Relaxed structures from a DFT study of N on Ge's site at the 90° Shockley partial in Ge (Fd-3m)

They can include metastable forms and reference structures, such as a clean host or a free molecule. Learned potentials proposed many of the starting structures, and made any amorphous part.

The defect in the dipole's cell (Ge575N, charge +1), relaxed in r2SCAN:
576
Lattice="19.6782 -19.7375 0.0104 21.9969 19.7375 -0.0297 0 0 16.0607" pbc="T T T"
Ge 20.506 -16.858 0.012
Ge 22.787 -16.02 0.012
Ge 15.731 -13.579 0.009
Ge 22.695 -13.563 0.008
Ge 18.05 -12.746 0.012
Ge 24.975 -12.697 0.006
Ge 11.01 -10.301 0.015
Ge 18.02 -10.277 0.009
Ge 24.948 -10.257 0.001
Ge 20.342 -9.455 0.007
Ge 20.374 -6.991 0.008
Ge 27.257 -7.007 -0.005
Ge 15.734 -6.161 0.002
Ge 22.7 -6.168 0.005
Ge 29.564 -6.215 0.02
Ge 8.613 -6.148 0.008
Ge 15.839 -3.69 0.003
Ge 22.812 -3.707 0.008
Ge 3.818 -2.879 0.019
Ge 18.214 -2.878 0.003
Ge 25.146 -2.882 -0.002
Ge 18.526 -0.424 0.01
Ge 1.125 0.413 0.027
Ge 20.862 0.416 -0.01
Ge 35.521 2.781 -0.021
Ge 7.675 2.919 -0.006
Ge 21.154 2.868 0.001
Ge 14.359 3.021 0.016
Ge 30.617 3.583 0.047
Ge 23.501 3.698 0
Ge 37.821 3.687 -0.012
Ge 16.66 3.771 0.004
Ge 30.651 6.086 0.017
Ge 16.719 6.21 0.006
Ge 23.611 6.159 -0.001
Ge 33 6.93 -0.012
Ge 19.027 7.004 -0.002
Ge 25.953 6.968 0.001
Ge 25.984 9.438 -0.003
Ge 12.158 9.467 -0.015
Ge 19.049 9.451 0.001
Ge 14.43 10.32 -0.017
Ge 21.352 10.276 -0.007
Ge 28.317 10.253 0.008
Ge 21.314 12.733 -0.01
Ge 28.29 12.733 -0.005
Ge 14.411 12.787 0.031
Ge 16.727 13.494 -0.007
Ge 23.617 13.56 -0.013
Ge 23.51 16.021 -0.015
Ge 3.492 -0.414 0.078
Ge 7.951 0.449 0.071
Ge 13.929 0.642 0.275
Ge 32.528 -0.706 0.608
Ge 11.607 0.65 1.303
Ge 34.809 -0.649 1.717
Ge 11.045 3.004 1.839
Ge 12.199 -6.086 1.943
Ge 12.235 -3.58 1.876
Ge 24.345 0.403 1.939
Ge 8.716 7.063 1.938
Ge 17.044 -16.862 2.015
Ge 19.339 -16.02 2.02
Ge 19.235 -13.562 2.016
Ge 26.124 -13.53 1.998
Ge 14.507 -12.803 2.016
Ge 21.538 -12.735 2.013
Ge 14.503 -10.304 2.008
Ge 21.505 -10.277 2.01
Ge 28.375 -10.254 1.984
Ge 16.842 -9.467 2.019
Ge 30.688 -9.501 2.004
Ge 9.84 -9.442 2.025
Ge 23.811 -9.442 2.011
Ge 30.683 -7.085 2.01
Ge 16.877 -6.986 2.022
Ge 23.837 -6.99 2.01
Ge 9.845 -6.931 2.012
Ge 19.223 -6.171 2.019
Ge 26.15 -6.174 2.004
Ge 5.026 -3.693 2.032
Ge 19.335 -3.702 2.023
Ge 26.296 -3.724 1.978
Ge 35.224 -3.035 2.026
Ge 21.687 -2.877 2.012
Ge 28.636 -2.919 2.004
Ge 7.35 -2.83 2.042
Ge 14.684 -2.817 1.989
Ge 28.817 -0.46 1.95
Ge 21.973 -0.422 1.991
Ge 17.496 0.426 2.04
Ge 39.355 0.411 1.976
Ge 4.264 2.884 2.013
Ge 17.719 2.884 2.015
Ge 24.659 2.856 1.995
Ge 34.184 3.509 1.984
Ge 27.054 3.637 1.989
Ge 20.043 3.703 2.011
Ge 6.509 3.766 1.979
Ge 13.273 3.902 1.995
Ge 34.165 6.037 1.985
Ge 27.13 6.12 1.996
Ge 20.147 6.16 2.007
Ge 13.297 6.309 2.007
Ge 29.491 6.915 2.039
Ge 22.467 6.989 2.005
Ge 15.597 7.068 1.998
Ge 29.509 9.42 2.016
Ge 15.593 9.509 2
Ge 22.5 9.451 2.004
Ge 17.902 10.276 2.006
Ge 24.822 10.274 2.002
Ge 17.87 12.715 2.015
Ge 24.793 12.742 1.999
Ge 20.149 13.554 1.996
Ge 27.114 13.574 2.002
Ge 19.995 16.001 1.963
Ge 22.288 16.841 1.973
Ge 22.006 19.305 1.993
Ge 32.969 -6.291 2.115
Ge 32.966 -3.88 2.083
Ge 15.181 -0.385 2.086
Ge 4.667 0.432 2.086
Ge 31.737 2.713 2.09
Ge 7.082 -0.358 2.195
Ge 31.124 0.285 2.374
Ge 11.741 -0.357 3.607
Ge 35.761 0.346 3.824
Ge 11.128 -2.767 3.91
Ge 38.172 -0.446 3.932
Ge 27.678 0.369 3.935
Ge 9.886 3.85 3.861
Ge 9.871 6.273 3.922
Ge 20.511 -16.856 4.027
Ge 22.79 -16.014 4.03
Ge 15.729 -13.59 4.018
Ge 22.689 -13.564 4.022
Ge 18.05 -12.754 4.021
Ge 24.977 -12.733 4.016
Ge 11.009 -10.315 4.024
Ge 18.024 -10.286 4.02
Ge 24.938 -10.29 4.015
Ge 20.347 -9.462 4.018
Ge 27.23 -9.474 3.999
Ge 13.337 -9.436 4.008
Ge 20.382 -6.999 4.018
Ge 27.235 -7.048 4.01
Ge 13.353 -6.928 3.985
Ge 29.544 -6.32 4.013
Ge 22.704 -6.169 4.017
Ge 8.681 -6.061 4.03
Ge 15.716 -6.133 4.027
Ge 29.584 -3.917 4.021
Ge 22.836 -3.713 4.003
Ge 15.797 -3.65 4.037
Ge 8.663 -3.538 4.024
Ge 3.779 -2.893 4.022
Ge 18.196 -2.861 4.035
Ge 25.171 -2.892 3.991
Ge 3.469 -0.427 4.032
Ge 25.365 -0.435 3.98
Ge 1.142 0.419 4.004
Ge 20.883 0.414 4.037
Ge 28.171 2.799 4.03
Ge 35.489 2.816 3.975
Ge 14.293 2.911 3.98
Ge 21.168 2.869 4.016
Ge 7.62 3.013 4.013
Ge 16.602 3.726 4.011
Ge 23.518 3.693 4.006
Ge 37.812 3.678 3.985
Ge 16.69 6.185 4.009
Ge 23.623 6.161 4.008
Ge 33.003 6.907 4.006
Ge 19.007 6.981 4.011
Ge 25.969 6.971 4.003
Ge 12.158 7.068 4.014
Ge 19.034 9.43 4.01
Ge 12.151 9.486 4.022
Ge 26.002 9.453 4.005
Ge 14.462 10.243 4.042
Ge 21.336 10.267 4.009
Ge 28.342 10.284 4.016
Ge 21.303 12.725 4.006
Ge 28.336 12.785 4.006
Ge 16.721 13.512 4.029
Ge 23.604 13.549 4.003
Ge 23.476 16.006 3.986
Ge 18.894 16.842 3.998
Ge 36.334 -3.787 4.058
Ge 18.507 -0.406 4.09
Ge 14.036 0.447 4.063
Ge 30.621 3.531 4.132
Ge 30.653 6.049 4.068
Ge 14.452 12.661 4.084
Ge 31.807 -3.022 4.151
Ge 8.046 0.624 4.3
Ge 31.252 -0.673 4.702
Ge 10.358 0.637 5.342
Ge 28.936 -0.652 5.744
Ge 34.9 -0.462 5.949
Ge 39.35 0.406 5.937
Ge 10.921 2.979 5.87
Ge 17.018 -16.868 6.03
Ge 19.321 -16.032 6.034
Ge 19.225 -13.572 6.033
Ge 26.121 -13.516 6.038
Ge 14.555 -12.749 6.026
Ge 21.529 -12.745 6.032
Ge 14.53 -10.269 6.013
Ge 21.494 -10.288 6.03
Ge 28.383 -10.265 6.001
Ge 9.84 -9.457 6.035
Ge 23.798 -9.462 6.022
Ge 30.682 -9.469 6.038
Ge 16.864 -9.45 6.025
Ge 16.896 -6.979 6.022
Ge 23.822 -7.014 6.025
Ge 30.68 -7.049 6.046
Ge 9.844 -6.947 6.033
Ge 19.24 -6.167 6.025
Ge 26.129 -6.21 6.019
Ge 12.192 -6.096 6.009
Ge 26.202 -3.774 6.022
Ge 4.993 -3.715 6.027
Ge 19.368 -3.705 6.024
Ge 12.22 -3.591 5.984
Ge 28.505 -3.028 6.006
Ge 21.729 -2.878 6.023
Ge 35.17 -2.928 6.035
Ge 7.301 -2.828 6.018
Ge 22.002 -0.425 6.036
Ge 24.339 0.412 6.016
Ge 4.267 2.894 6.027
Ge 17.7 2.89 6.028
Ge 24.644 2.865 6.022
Ge 13.231 3.741 5.998
Ge 20.037 3.697 6.02
Ge 27.018 3.671 6.02
Ge 34.315 3.653 6.023
Ge 6.518 3.787 6.042
Ge 27.116 6.142 6.02
Ge 34.233 6.13 6.012
Ge 13.266 6.186 6.006
Ge 20.141 6.157 6.02
Ge 8.73 7.041 5.956
Ge 15.571 6.99 6.029
Ge 22.466 6.981 6.016
Ge 15.594 9.428 6.046
Ge 22.494 9.444 6.016
Ge 29.503 9.428 6.027
Ge 17.896 10.239 6.021
Ge 24.818 10.261 6.013
Ge 17.874 12.679 6.018
Ge 24.785 12.729 6.009
Ge 20.149 13.55 6.014
Ge 27.103 13.556 6.01
Ge 20.054 16.006 6.01
Ge 22.332 16.847 6.007
Ge 22.036 19.314 5.978
Ge 32.976 -6.272 6.089
Ge 32.96 -3.856 6.149
Ge 14.636 -2.814 6.067
Ge 6.798 -0.388 6.128
Ge 4.493 0.426 6.066
Ge 17.322 0.44 6.096
Ge 31.994 2.781 6.138
Ge 29.476 6.93 6.051
Ge 14.897 -0.344 6.203
Ge 32.621 0.37 6.422
Ge 10.228 -0.391 7.621
Ge 10.847 -2.805 7.915
Ge 27.974 0.332 7.857
Ge 36.05 0.379 7.916
Ge 9.889 3.838 7.911
Ge 20.502 -16.86 8.045
Ge 22.784 -16.022 8.043
Ge 15.738 -13.569 8.041
Ge 22.695 -13.563 8.039
Ge 18.056 -12.739 8.043
Ge 24.974 -12.698 8.037
Ge 11.011 -10.307 8.046
Ge 18.025 -10.271 8.039
Ge 24.948 -10.255 8.034
Ge 13.347 -9.461 8.023
Ge 20.348 -9.451 8.038
Ge 27.25 -9.439 8.009
Ge 13.379 -6.97 7.999
Ge 20.38 -6.987 8.039
Ge 27.273 -7 8.027
Ge 15.735 -6.161 8.031
Ge 22.708 -6.165 8.035
Ge 29.58 -6.2 8.049
Ge 8.611 -6.15 8.037
Ge 36.327 -3.809 8.007
Ge 8.521 -3.672 8.025
Ge 15.842 -3.69 8.03
Ge 22.84 -3.705 8.046
Ge 18.218 -2.876 8.027
Ge 25.186 -2.884 8.045
Ge 18.528 -0.421 8.038
Ge 25.544 -0.439 7.964
Ge 38.347 -0.442 7.981
Ge 20.867 0.415 8.019
Ge 28.218 2.799 7.99
Ge 35.529 2.813 8.032
Ge 7.672 2.914 8.024
Ge 21.155 2.868 8.03
Ge 14.358 3.023 8.048
Ge 23.504 3.695 8.028
Ge 37.83 3.702 8.025
Ge 16.657 3.779 8.04
Ge 16.714 6.22 8.047
Ge 23.611 6.158 8.027
Ge 9.864 6.26 7.965
Ge 33.003 6.921 8.02
Ge 12.162 7.033 8.009
Ge 19.026 7.004 8.031
Ge 25.954 6.965 8.029
Ge 19.045 9.45 8.034
Ge 25.982 9.436 8.026
Ge 12.158 9.453 8.016
Ge 28.317 10.249 8.034
Ge 21.348 10.279 8.026
Ge 21.312 12.737 8.024
Ge 28.289 12.73 8.022
Ge 16.723 13.497 8.013
Ge 23.616 13.56 8.021
Ge 23.495 16.02 8.03
Ge 18.891 16.83 8.017
Ge 29.627 -3.756 8.062
Ge 3.807 -2.882 8.058
Ge 3.487 -0.417 8.112
Ge 1.12 0.41 8.062
Ge 7.947 0.446 8.101
Ge 30.633 3.547 8.085
Ge 30.66 6.061 8.052
Ge 14.456 10.253 8.055
Ge 14.437 12.681 8.081
Ge 31.93 -3 8.234
Ge 13.927 0.644 8.306
Ge 32.498 -0.661 8.705
Ge 11.606 0.65 9.335
Ge 34.804 -0.642 9.738
Ge 12.235 -3.58 9.903
Ge 11.044 3.004 9.872
Ge 19.236 -13.561 10.048
Ge 26.125 -13.529 10.028
Ge 14.506 -12.803 10.047
Ge 21.539 -12.733 10.045
Ge 14.503 -10.303 10.04
Ge 21.507 -10.275 10.042
Ge 28.378 -10.251 10.012
Ge 16.842 -9.467 10.048
Ge 30.691 -9.497 10.03
Ge 23.812 -9.44 10.044
Ge 30.688 -7.08 10.04
Ge 23.84 -6.988 10.042
Ge 9.844 -6.931 10.04
Ge 19.223 -6.17 10.046
Ge 26.152 -6.171 10.035
Ge 12.199 -6.086 9.972
Ge 19.334 -3.702 10.049
Ge 35.233 -3.028 10.034
Ge 21.686 -2.877 10.037
Ge 14.684 -2.817 10.015
Ge 28.835 -0.46 10.004
Ge 21.979 -0.422 10.021
Ge 24.355 0.402 9.969
Ge 39.359 0.412 10.019
Ge 4.265 2.884 10.043
Ge 17.719 2.884 10.046
Ge 24.661 2.856 10.024
Ge 34.181 3.509 10.037
Ge 27.056 3.637 10.019
Ge 20.043 3.702 10.041
Ge 6.51 3.767 10.009
Ge 13.273 3.902 10.029
Ge 34.163 6.038 10.025
Ge 27.131 6.12 10.026
Ge 20.147 6.159 10.038
Ge 13.299 6.308 10.043
Ge 22.467 6.989 10.034
Ge 8.717 7.065 9.967
Ge 29.509 9.42 10.041
Ge 22.5 9.451 10.034
Ge 17.902 10.276 10.042
Ge 24.822 10.274 10.031
Ge 17.869 12.715 10.032
Ge 24.793 12.741 10.031
Ge 20.149 13.554 10.034
Ge 27.114 13.573 10.031
Ge 22.288 16.841 10.042
Ge 22.008 19.306 10.035
Ge 17.045 -16.86 10.054
Ge 19.34 -16.019 10.054
Ge 9.84 -9.442 10.053
Ge 16.877 -6.986 10.051
Ge 32.977 -6.291 10.128
Ge 5.026 -3.694 10.064
Ge 26.297 -3.72 10.068
Ge 28.635 -2.917 10.111
Ge 7.35 -2.83 10.073
Ge 15.181 -0.385 10.115
Ge 4.667 0.432 10.116
Ge 17.495 0.426 10.068
Ge 29.492 6.915 10.064
Ge 15.599 7.065 10.06
Ge 15.596 9.504 10.081
Ge 19.994 16.001 10.054
Ge 7.082 -0.358 10.226
Ge 31.73 2.709 10.168
Ge 32.989 -3.879 10.276
Ge 31.135 0.274 10.487
Ge 11.743 -0.358 11.638
Ge 11.131 -2.767 11.939
Ge 35.735 0.309 11.864
Ge 9.889 3.857 11.894
Ge 15.724 -13.595 12.049
Ge 24.981 -12.73 12.047
Ge 24.942 -10.288 12.047
Ge 20.343 -9.464 12.048
Ge 27.236 -9.469 12.029
Ge 13.337 -9.433 12.038
Ge 20.376 -7.001 12.048
Ge 27.226 -7.046 12.04
Ge 13.353 -6.926 12.015
Ge 29.536 -6.32 12.039
Ge 22.697 -6.171 12.046
Ge 22.806 -3.714 12.04
Ge 25.129 -2.887 12.037
Ge 25.364 -0.431 12.02
Ge 38.156 -0.443 11.969
Ge 1.149 0.422 12.038
Ge 27.684 0.371 11.976
Ge 35.483 2.794 12.023
Ge 14.295 2.909 12.012
Ge 21.168 2.869 12.045
Ge 7.624 3.018 12.043
Ge 16.605 3.717 12.049
Ge 23.517 3.695 12.033
Ge 37.805 3.669 12.021
Ge 23.623 6.162 12.036
Ge 9.876 6.283 11.953
Ge 33 6.919 12.038
Ge 19.009 6.98 12.044
Ge 25.968 6.974 12.031
Ge 12.162 7.078 12.048
Ge 19.038 9.431 12.043
Ge 26.003 9.454 12.033
Ge 21.341 10.265 12.042
Ge 28.342 10.288 12.042
Ge 21.304 12.721 12.039
Ge 28.338 12.786 12.034
Ge 16.725 13.513 12.049
Ge 23.606 13.549 12.036
Ge 23.49 16.006 12.032
Ge 20.516 -16.853 12.06
Ge 22.795 -16.011 12.061
Ge 22.693 -13.561 12.054
Ge 18.046 -12.758 12.052
Ge 11.008 -10.307 12.056
Ge 18.02 -10.29 12.05
Ge 8.683 -6.06 12.06
Ge 15.716 -6.132 12.056
Ge 29.663 -3.928 12.122
Ge 36.225 -3.797 12.119
Ge 15.794 -3.649 12.064
Ge 8.668 -3.538 12.052
Ge 3.79 -2.89 12.061
Ge 18.19 -2.863 12.059
Ge 3.476 -0.424 12.067
Ge 18.505 -0.408 12.116
Ge 14.038 0.446 12.094
Ge 20.88 0.414 12.063
Ge 28.164 2.806 12.069
Ge 30.646 6.077 12.104
Ge 16.696 6.173 12.052
Ge 12.155 9.5 12.052
Ge 14.443 10.306 12.113
Ge 14.43 12.759 12.145
Ge 18.817 16.843 12.078
Ge 30.603 3.573 12.167
Ge 8.05 0.628 12.329
Ge 31.961 -3.118 12.486
Ge 31.267 -0.727 12.842
Ge 10.361 0.639 13.371
Ge 28.918 -0.673 13.794
Ge 10.923 2.982 13.9
Ge 14.529 -10.266 14.043
Ge 28.418 -10.215 14.031
Ge 26.114 -6.218 14.048
Ge 12.193 -6.094 14.039
Ge 26.165 -3.785 14.05
Ge 12.222 -3.59 14.015
Ge 28.463 -3.044 14.027
Ge 7.313 -2.825 14.049
Ge 34.795 -0.521 13.965
Ge 24.324 0.42 14.044
Ge 39.35 0.407 13.962
Ge 13.233 3.743 14.028
Ge 20.039 3.695 14.05
Ge 34.233 6.144 14.042
Ge 13.268 6.189 14.037
Ge 22.469 6.979 14.046
Ge 8.752 7.078 13.987
Ge 22.5 9.441 14.046
Ge 24.822 10.26 14.044
Ge 17.868 12.685 14.047
Ge 24.789 12.728 14.04
Ge 20.146 13.548 14.044
Ge 27.107 13.556 14.041
Ge 20.04 16.003 14.04
Ge 22.323 16.85 14.038
Ge 22.036 19.317 14.007
Ge 17.022 -16.869 14.059
Ge 19.324 -16.032 14.064
Ge 19.223 -13.572 14.063
Ge 26.138 -13.493 14.068
Ge 14.556 -12.745 14.056
Ge 21.528 -12.747 14.062
Ge 21.49 -10.29 14.06
Ge 23.794 -9.465 14.052
Ge 9.839 -9.449 14.066
Ge 16.862 -9.45 14.055
Ge 30.735 -9.399 14.066
Ge 16.893 -6.979 14.052
Ge 23.809 -7.019 14.055
Ge 9.845 -6.942 14.063
Ge 30.716 -6.947 14.072
Ge 19.235 -6.168 14.055
Ge 32.973 -5.932 14.13
Ge 5.009 -3.714 14.057
Ge 19.35 -3.706 14.055
Ge 34.839 -3.053 14.083
Ge 21.7 -2.877 14.053
Ge 14.637 -2.816 14.098
Ge 21.99 -0.424 14.064
Ge 4.503 0.436 14.097
Ge 17.324 0.432 14.126
Ge 4.278 2.906 14.057
Ge 17.705 2.878 14.059
Ge 24.637 2.872 14.052
Ge 27.008 3.682 14.051
Ge 34.314 3.668 14.052
Ge 6.531 3.804 14.072
Ge 20.144 6.156 14.05
Ge 27.112 6.151 14.051
Ge 15.57 6.998 14.06
Ge 29.467 6.954 14.082
Ge 15.591 9.443 14.078
Ge 29.5 9.444 14.058
Ge 17.897 10.244 14.051
N 32.955 -3.852 14.177
Ge 6.804 -0.385 14.159
Ge 14.898 -0.347 14.233
Ge 31.979 2.842 14.164
Ge 32.595 0.449 14.474
Ge 10.23 -0.39 15.651
Ge 10.852 -2.804 15.947
Ge 27.946 0.335 15.882
Ge 36.023 0.325 15.913
Ge 9.891 3.845 15.94
Ge 27.251 -9.441 16.039
Ge 13.379 -6.968 16.031
Ge 29.667 -3.785 16.009
Ge 36.221 -3.825 16.02
Ge 32.043 -3.1 15.962
Ge 25.521 -0.437 15.989
Ge 38.335 -0.442 15.996
Ge 28.209 2.804 16.015
Ge 9.867 6.269 15.995
Ge 12.165 7.043 16.035
Ge 18.816 16.831 15.998
Ge 13.347 -9.458 16.054
Ge 8.526 -3.671 16.058
